First-principles data

| compound | space group | method | result |
|---|---|---|---|
| LaCm3O4Cl4 | Amm2 | r2SCAN | electron density-of-states effective mass 1.6 m0; effective density of states in the conduction band at room temperature 5.1e+19 cm⁻³; energy separation to the next conduction band of the same spin 0.14 eV; hole eff. mass 8.8 m0; density of states effective mass of holes 8.2 m0; Nv at room temperature 5.9e+20 cm⁻³ |
| AgBiSeTe | P6_3mc | r2SCAN+rVV10 | electron density-of-states effective mass 0.52 m0; effective density of states in the conduction band at room temperature 9.5e+18 cm⁻³; energy offset of the second conduction band from the first 0.00 eV; hole eff. mass 1.7 m0; density of states effective mass of holes 4.0 m0; Nv at room temperature 2e+20 cm⁻³ |
| CeSb2Se6Tl3 | C2/m | r2SCAN+rVV10 | electron density-of-states effective mass 0.19 m0; effective density of states in the conduction band at room temperature 2.1e+18 cm⁻³; energy separation to the next conduction band of the same spin 0.64 eV; absolute energy difference between the majority- and minority-spin conduction band edges 0.02 eV; density of states effective mass of holes 20 m0; Nv at room temperature 2.3e+21 cm⁻³ |
| Sr3LaCr2Mo2O12 | Pm | r2SCAN+U | electron density-of-states effective mass 0.53 m0; effective density of states in the conduction band at room temperature 9.7e+18 cm⁻³; energy separation to the next conduction band of the same spin 0.56 eV; absolute energy difference between the majority- and minority-spin conduction band edges 0.95 eV; hole eff. mass 2.2 m0; density of states effective mass of holes 2.2 m0 |
| Cl7Na2RbSn2 | Imm2 | r2SCAN+rVV10 | electron density-of-states effective mass 1.7 m0; effective density of states in the conduction band at room temperature 5.5e+19 cm⁻³; energy offset of the second conduction band from the first 0.24 eV; hole eff. mass 0.51 m0; density of states effective mass of holes 1.2 m0; Nv at room temperature 3.3e+19 cm⁻³ |
| Cr3O8Sr2 | P-1 | r2SCAN+U | electron density-of-states effective mass 2.9 m0; effective density of states in the conduction band at room temperature 1.3e+20 cm⁻³; energy separation to the next conduction band of the same spin 0.30 eV; absolute energy difference between the majority- and minority-spin conduction band edges 1.86 eV; hole eff. mass 3.1 m0; density of states effective mass of holes 3.4 m0 |
| S2Se2Tl3V | Fmm2 | r2SCAN+rVV10 | electron density-of-states effective mass 2.7 m0; effective density of states in the conduction band at room temperature 1.1e+20 cm⁻³; energy offset of the second conduction band from the first 0.12 eV; hole eff. mass 0.76 m0; density of states effective mass of holes 0.90 m0; Nv at room temperature 2.2e+19 cm⁻³ |
| Br9Cs3Na2Pu | P-3m1 | r2SCAN+rVV10 | electron density-of-states effective mass 9.6 m0; effective density of states in the conduction band at room temperature 7.5e+20 cm⁻³; energy separation to the next conduction band of the same spin 0.20 eV; hole eff. mass 2.9 m0; density of states effective mass of holes 8.1 m0; Nv at room temperature 5.8e+20 cm⁻³ |
| BiRhF6 | R-3 | r2SCAN | electron density-of-states effective mass 2.9 m0; effective density of states in the conduction band at room temperature 1.3e+20 cm⁻³; energy offset of the second conduction band from the first 0.30 eV; hole eff. mass 3.6 m0; density of states effective mass of holes 7.2 m0; Nv at room temperature 4.9e+20 cm⁻³ |
| Br4HK5 | I4/mmm | r2SCAN+rVV10 | electron density-of-states effective mass 0.44 m0; effective density of states in the conduction band at room temperature 7.4e+18 cm⁻³; energy offset of the second conduction band from the first 0.53 eV; hole eff. mass 9.7 m0; density of states effective mass of holes 10 m0; Nv at room temperature 8e+20 cm⁻³ |
| Ce2O6Th | I4/mmm | r2SCAN | electron density-of-states effective mass 25 m0; effective density of states in the conduction band at room temperature 3.2e+21 cm⁻³; energy offset of the second conduction band from the first 0.00 eV; hole eff. mass 1.8 m0; density of states effective mass of holes 7.8 m0; Nv at room temperature 5.5e+20 cm⁻³ |
| LiO4PbSc | Imma | r2SCAN | electron density-of-states effective mass 0.35 m0; effective density of states in the conduction band at room temperature 5.2e+18 cm⁻³; energy offset of the second conduction band from the first 1.50 eV; hole eff. mass 3.1 m0; density of states effective mass of holes 3.6 m0; Nv at room temperature 1.7e+20 cm⁻³ |
| PtScTaO6 | P42nm | r2SCAN | electron density-of-states effective mass 0.68 m0; effective density of states in the conduction band at room temperature 1.4e+19 cm⁻³; energy offset of the second conduction band from the first 0.58 eV; hole eff. mass 2.9 m0; density of states effective mass of holes 6.3 m0; Nv at room temperature 4e+20 cm⁻³ |
| AgCrO8S2 | C2/m | r2SCAN+U | electron density-of-states effective mass 16 m0; effective density of states in the conduction band at room temperature 1.6e+21 cm⁻³; energy separation to the next conduction band of the same spin 0.04 eV; hole eff. mass 8.5 m0; density of states effective mass of holes 15 m0; Nv at room temperature 1.4e+21 cm⁻³ |
| Ba5SnBi2 | Pnma | r2SCAN+rVV10 | electron density-of-states effective mass 1.0 m0; effective density of states in the conduction band at room temperature 2.6e+19 cm⁻³; energy offset of the second conduction band from the first 0.02 eV; hole eff. mass 1.4 m0; density of states effective mass of holes 2.8 m0; Nv at room temperature 1.2e+20 cm⁻³ |
| Na4Se5U | I4/m | r2SCAN+rVV10 | electron density-of-states effective mass 34 m0; effective density of states in the conduction band at room temperature 5.1e+21 cm⁻³; energy offset of the second conduction band from the first 0.06 eV; hole eff. mass 4.2 m0; density of states effective mass of holes 7.4 m0; Nv at room temperature 5.1e+20 cm⁻³ |
| AgW3O9F | Cc | r2SCAN | electron density-of-states effective mass 8.1 m0; effective density of states in the conduction band at room temperature 5.8e+20 cm⁻³; energy offset of the second conduction band from the first 0.00 eV; hole eff. mass 5.1 m0; density of states effective mass of holes 10 m0; Nv at room temperature 8.1e+20 cm⁻³ |
| Ga4S7Sn | Pc | r2SCAN | electron density-of-states effective mass 0.58 m0; effective density of states in the conduction band at room temperature 1.1e+19 cm⁻³; energy offset of the second conduction band from the first 0.02 eV; hole eff. mass 1.9 m0; density of states effective mass of holes 2.3 m0; Nv at room temperature 8.5e+19 cm⁻³ |
| Ba2S5SnZn | Cmc2_1 | r2SCAN+rVV10 | electron density-of-states effective mass 0.34 m0; effective density of states in the conduction band at room temperature 4.9e+18 cm⁻³; energy offset of the second conduction band from the first 0.44 eV; hole eff. mass 1.1 m0; density of states effective mass of holes 1.2 m0; Nv at room temperature 3.2e+19 cm⁻³ |
| Br2I2Ta | Immm | r2SCAN+rVV10 | electron density-of-states effective mass 2.5 m0; effective density of states in the conduction band at room temperature 9.7e+19 cm⁻³; energy offset of the second conduction band from the first 0.32 eV; hole eff. mass 7.8 m0; density of states effective mass of holes 15 m0; Nv at room temperature 1.5e+21 cm⁻³ |
| CoFS | P2/m | r2SCAN | electron density-of-states effective mass 2.0 m0; effective density of states in the conduction band at room temperature 7.2e+19 cm⁻³; energy separation to the next conduction band of the same spin 0.14 eV; hole eff. mass 1.9 m0; density of states effective mass of holes 5.3 m0; Nv at room temperature 3e+20 cm⁻³ |
| Ba2YPaO6 | C2/m | r2SCAN | electron density-of-states effective mass 37 m0; effective density of states in the conduction band at room temperature 5.6e+21 cm⁻³; energy offset of the second conduction band from the first 0.45 eV; hole eff. mass 1.6 m0; density of states effective mass of holes 4.7 m0; Nv at room temperature 2.6e+20 cm⁻³ |
| CsKAuSb | P21/m | r2SCAN+rVV10 | electron density-of-states effective mass 0.52 m0; effective density of states in the conduction band at room temperature 9.4e+18 cm⁻³; energy offset of the second conduction band from the first 0.69 eV; hole eff. mass 1.7 m0; density of states effective mass of holes 1.8 m0; Nv at room temperature 6.3e+19 cm⁻³ |
| CaO6Sr5 | C2/m | r2SCAN | electron density-of-states effective mass 1.1 m0; effective density of states in the conduction band at room temperature 3e+19 cm⁻³; energy offset of the second conduction band from the first 0.91 eV; hole eff. mass 1.5 m0; density of states effective mass of holes 4.3 m0; Nv at room temperature 2.2e+20 cm⁻³ |